Task: estimate the LAK result for a 2D sheet of cadmium dichloride (CdCl2) (in-plane εxx = εyy = -0.8%).
Answer: ΔE vs. the undeformed cell 0.987 meV per atom and average in-plane stress σ2D (+ tensile, − compressive) -0.323 N/m

Q: What does Stillinger-Weber (force field) give for Zn3S2Se (space group Cc) (under uniaxial strain of -2.4% in the [100] direction, other dimensions fixed)?
A: The ΔE vs. the undeformed cell is 5.204 meV per atom and the uniaxial stress (tension positive) is -3.306 GPa.

Q: What does PET-OMat-S (machine-learned potential) give for La3FeAl2O9 (space group P4/mmm) ((001)-plane biaxial strain: +2.4%)?
A: The ΔE vs. the undeformed cell is 9.738 meV per atom and the ⟨σ∥⟩ (tension positive) is 5.197 GPa.

Q: What does PET-OMat-S (machine-learned potential) give for Rh3PtNi2Al6 (space group P4mm) (-2.25% biaxial strain parallel to (001), zero out-of-plane strain)?
A: The ΔE vs. the undeformed cell is 16.75 meV per atom and the ⟨σ∥⟩ (tension positive) is -9.569 GPa.

Q: What does PBE+D3(BJ) give for Cu4OS (space group P-43m) (under uniaxial strain of +2% in the [111] direction, other dimensions fixed)?
A: The ΔE vs. the undeformed cell is 1.734 meV per atom and the uniaxial stress (tension positive) is 1.746 GPa.

Task: estimate the PET-OMat-S (machine-learned potential) result for CeLaSb2Te2 (space group P4mm) (uniaxial strain ε = -0.5% along [100]).
Answer: ΔE vs. the undeformed cell 0.150 meV per atom and uniaxial stress (tension positive) -0.330 GPa

Task: estimate the PET-OMat-S (machine-learned potential) result for zinc-blende InSb (space group F-43m) (-1% biaxial strain in the (111) plane).
Answer: ΔE vs. the undeformed cell 1.857 meV per atom and ⟨σ∥⟩ (tension positive) -0.836 GPa

Task: estimate the PBEsol result for Co4GeSi3 (space group P21) (+2.25% shear, axes [100] and [010]).
Answer: ΔE vs. the undeformed cell 2.079 meV per atom and τ 2.723 GPa